DFT-PBEsol predicts that rhombohedral MoNa2O6Zr [R3, no. 146] (remark: doubtful) has an average electron effective mass of 0.81 m0.